Q: What does r2SCAN+SOC give for ordered Ge₀.₇₅Si₀.₂₅ (space group Cm) (remark: doubtful: it includes the strain energy of another functional's geometry)?
A: The formation energy is 0.02 eV/atom.

Q: What does PBE+D3(BJ) give for ordered MoS₁.₅Se₀.₅ (space group Pmn2₁)?
A: The formation energy is -0.93 eV/atom.

Q: What does PET-MAD-S 1.6 (machine-learned potential) give for Li₂AuBi (space group F4̄3m)?
A: The formation energy is -0.47 eV/atom.

Task: estimate the DFT-r2SCAN result for V₄HCl (space group P1̄) (remark: doubtful: it includes the strain energy of another functional's geometry).
Answer: formation energy 0.01 eV/atom

Task: estimate the optB88-vdW result for AuSn₃ (space group P4/mmm) (remark: doubtful: it includes the strain energy of another functional's geometry).
Answer: formation energy 0.10 eV/atom

Task: estimate the DFT (LDA) result for TiPtTe₄ (space group P2/m) (remark: doubtful: it includes the strain energy of another functional's geometry).
Answer: formation energy -0.46 eV/atom

Task: estimate the PBE+D3(BJ) result for W₂In₂PSi (space group Amm2).
Answer: formation energy 0.05 eV/atom

Q: What does PET-OMat-S (machine-learned potential) give for CoPtSi2 (space group Pmm2)?
A: The formation energy is -0.49 eV/atom.